DFT results

DFT-PBEsol gives the band of the O-H stretch of OH bonded to Si (the higher in wavenumber of 2 such; one mode per cell) at the reacting site after the step O-SiMe3* + Si2Cl6 → O-Si(SiCl3)Cl2* + SiMe3Cl (earlier: SiMe3(NMe2) binds at O-H and loses NMe2 as HNMe2; SiCl3 = trichlorosilyl) on low-cristobalite SiO$_2$(101) (single-silanol coverage: 4.9 nm⁻²) (cell covering 1.6 square nanometres) (remark: such values missed their lab check in r2SCAN+rVV10; the product may have lower forms) a harmonic frequency of 3669 1/cm.